Simulation summary

We ran HSE06+D3(BJ) on a neutral S antisite on the Pt site (site 2 of 3) in VPt3SSe7 (Pm, monoclinic) (24-site supercell) and found that its net spin magnetization integrated over the cell is 2.983 Bohr magnetons and its maximum atom-resolved spin moment is 1.678 Bohr magnetons.